Simulation summary

Q: What does optB88-vdW on rev-vdW-DF2 geometries give for an ordered monolayer of the thiol C12H23F3S (R-SH → RS* + H*, R = 12,12,12-trifluorododecyl, H* on a surface anion) on clean monoclinic HfO2(001) (2.53 molecules per nm², 2 per cell) (remark: this kind of calculation missed its lab check; such changes were mostly too negative; includes a rearrangement of the surface)?
A: The coating-induced vacuum level shift without band bending is -0.29 eV.